First-principles data

Y2O2(SeO4) (space group I41/acd)
functional: DFT-r2SCAN
theoretical least direct gap: 3.63 eV